BaBrPtSr (No. 11) by optB86b-vdW => density of states N(E) averaged over approximately EF ± 0.2 eV 0.389 states/eV per atom